Calculated properties

HfNb2MoS8 (Imm2, no. 44) / GAM (remark: doubtful: it includes the strain energy of another functional's geometry) / formation energy -0.58 eV/atom
LaIrPtSi2 (P4/nmm, no. 129) / vdW-DF2 / volume 19.5 Å³/atom